r2SCAN+SOC run on Ta2MoLi [P4/mmm, no. 123] finished: volume = 16.1 Å³ per atom
PET-MAD-S 1.6 (machine-learned potential) run on ordered In0.25Ga0.5Al0.25Sb0.25As0.75 [Amm2, no. 38] finished: formation energy = -0.36 eV per atom
HSE06 run on CaPdCu4 [F-43m], on the lattice of CaPdAg4 (remark: without LO-TO splitting) finished: highest zone-center phonon frequency = 138 cm⁻¹
r²SCAN run on In3AlP4 [I-42m], -1.6% biaxial strain in the (100) plane (remark: without LO-TO splitting) finished: highest zone-center phonon frequency = 424 cm⁻¹